Pd₂GaSi [#123] by DFT-PBEsol => orientationally averaged ρλ figure of merit 10.12 10⁻¹⁶ Ω m², basal-plane ρλ 9.436 10⁻¹⁶ Ω m², c-axis resistivity–mean free path product 11.83 10⁻¹⁶ Ω m², ν_VRH 0.406, isotropic aggregate VP 4.752 km/s, shear sound speed (polycrystalline) 1.890 km/s
Cs₂KNa₃F₆ [#5] by HSE06+BSE => exciton binding energy (lowest direct state) 1.454 eV, excitation energy of the lowest-lying bright excitonic state 6.091 eV, n(589 nm) with excitonic effects 1.524
Ba₄SeTe₃ [#47], pressure: 1.5 GPa by DFT-r2SCAN => lattice parameter a 4.844 Å, lattice parameter b 6.877 Å, cell parameter along the c axis 9.722 Å, ρ_calc 5.184 g/cm³, mean nearest-neighbor separation 3.396 Å, d_min(Ba–first shell) 3.344 Å
InGaAsSb [#99] by r²SCAN+SOC => theoretical bandgap 0.00 eV
KBaTi2O6 [Fm-3m] by PBEsol+SOC => net spin moment 0.01 μB per atom
Sc2PdCu2 [I4/mmm] by DFT-HSE06 => electronic density of states near the Fermi level (within about 0.2 eV) 0.397 states/eV per atom
Bi₄As₂Se₃ [#164], -3% strain along [11̄00], no Poisson relaxation by SevenNet-l3i5+D3(BJ) (machine-learned potential) => lowest ω_opt(Γ) (< 0 if imaginary) 31.11 cm⁻¹
33R-SiC, (112̄0)-plane biaxial strain: +1% by PBEsol+D3(BJ) => theoretical bandgap 1.76 eV; vs observed: unstrained SiC (33R, R3m): band gap = 3.0 eV (4.2 K)
NaCdI3 [C2/m] by HSE06+D3(BJ) (remark: doubtful) => CBM effective mass 0.80 m_e
LiAsF₆ [#225] by PBE0 => theoretical bandgap 8.76 eV
Sn₅SSe₂Te₂ [#160] by PET-OMat-S (machine-learned potential) => formation energy from the elements -0.37 eV atom⁻¹
Hf₂VN₃ [#71] by DFT-r2SCAN => lowest ω_opt(Γ) (< 0 if imaginary) 138.4 cm⁻¹
B3N2P [I-4m2], +1.5% uniaxial strain along [100] by DFT-PBEsol (remark: doubtful) => c-axis lattice thermal conductivity at 300 K 122.9 W/(m K)
BeHg₃S₂Se₂ [#42], (001)-plane biaxial strain: -1% by DFT-HSE06 => atomic volume 23.8 Å³/atom
Ca₃Hf₂ZrSb₆ [#8] by DFT-r2SCAN => electronic density of states near the Fermi level (within about 0.4 eV) 0.261 states/eV per atom, max. Γ phonon freq. (computed cell) 194.2 cm⁻¹, mixing energy relative to CaZrSb₂ and CaHfSb₂ in the R3m structure 0.120 meV atom⁻¹
CaPdCuGa₂ [#119] by DFT (LDA) (remark: doubtful: it relaxed to a cell whose proportions differ from the given one's by over 8%) => electronic density of states near the Fermi level (within about 0.2 eV) 0.508 states/eV per atom
CaY₂S₃O [#8] by DD-r²SCANH => theoretical minimum direct energy gap 4.323 eV
HfTiO₄ [#109] by DFT-HSE06 => theoretical bandgap 3.97 eV; vs observed: HfTiO4 (orthorhombic, Pbcn): optical gap = 3.42 eV (film, as deposited, indirect allowed transition, XPS Hf:Ti 0.48:0.52, optical absorption)
PF₅ [#194], pressure: 0.5 GPa by PET-MAD-S 1.6+D3(BJ) (machine-learned potential) => lowest ω_opt(Γ) (< 0 if imaginary) 55.77 cm⁻¹
MgHfZnGa [#47], (010)-plane biaxial strain: +1.5% by DFT-HSE06 => atomic volume 18.0 Å³/atom
Zr2Al [I4/mcm] by MACE-MPA-0 (machine-learned potential) => atomic volume 20.9 Å³/atom
PbB₂ZrS₃O₃ [#1] by DFT-PBEsol => atomic volume 16.8 Å³/atom
BeNa₂SiSe₄ [#82] by DFT-PBEsol => max. Γ phonon freq. (computed cell) 500.4 cm⁻¹
Zn₆S₅Se [#25] by B1WC => theoretical minimum direct energy gap 2.811 eV
CsErS₂ [#166] by WC => net spin moment 0.75 μB per atom
RhPdZnGe [#99] by DFT-PBEsol => electronic density of states near the Fermi level (within about 0.2 eV) 0.509 states/eV per atom, Fermi velocity averaged over the Fermi surface 3.871 10⁵ m/s, elastic constant C11 181.8 GPa, elastic constant C12 197.3 GPa, elastic constant C13 152.9 GPa, elastic constant C33 232.1 GPa
In₂STe₂ [#8] by DFT-PBEsol (remark: doubtful) => static dielectric constant ε0 14.4
Ga4AlN4Sb [R3m] by HSE12s => atomic volume 14.1 Å³/atom
CdLaZnIn₂ [#107] by SevenNet-0 (machine-learned potential) => lowest ω_opt(Γ) (< 0 if imaginary) 24.16 cm⁻¹
PtAu2 [P-3m1] by MACE-MPA-0 (machine-learned potential) => atomic volume 17.1 Å³/atom
NaYRuH₆ [#216], (111)-plane biaxial strain: -1.6% by B3LYP => theoretical minimum direct energy gap 4.432 eV
LuRu₃B [#221] by SevenNet-l3i5 (machine-learned potential) => atomic volume 14.6 Å³/atom